free-standing HfO$_{2}$ slab (parent phase: polar orthorhombic Pca21, orientation: (011), cation layers: 8), polar axis along c, 2 H$_{2}$O adsorbed on each surface per 37 Å² cell; PBEsol on r2SCAN+rVV10 geometries (remark: not checked against measurements; includes the effect of the field from its faces' net charge); surface excess energy per unit area relative to the parent crystal and gaseous H$_{2}$O at 0 K, averaged over both sides 0.329 J/m^2; E − E$_{ref}$ (ref.: bulk monoclinic P21/c with isolated H$_{2}$O at 0 K) 155.2 meV per cation